Calculated properties

crystal  case  functional  remark  result
bare β-Si3N4(0001)  surface N atom (bonded to 2 Si, and to Hf of the adsorbate; 0.2 Å below the adsorbate-free surface's top heavy atom; one of 3 alike) beside intact adsorbed Hf(NMe2)4, coverage 0.67 per nm²  PBEsol ΔSCF on r2SCAN+rVV10 geometries  its lab check passed, but had no case like this; the surface is metastable, as it has a lower form; partly dissociated, with a bond stretched by over 18%  binding energy Eb of the nitrogen 1s level with respect to the vacuum level of the surface without adsorbates (calibrated to one measured line) 402.20 eV; N 1s CLS relative to the substrate component -0.61 eV
dried amorphous SiO2, with strained, exposed Si and 1.4 free OH per nm²  N atom (bonded to 2 H and N, and to Si of the surface) of intact adsorbed N2H4, coverage 0.69 per nm²  HSE06 ΔSCF on r2SCAN+rVV10 geometries  its lab check passed, but had no case like this; one small patch, and a learned potential made the glass; the surface is metastable, as it has a lower form  binding energy Eb of the nitrogen 1s level with respect to the vacuum level of the surface without adsorbates (calibrated to one measured line) 408.53 eV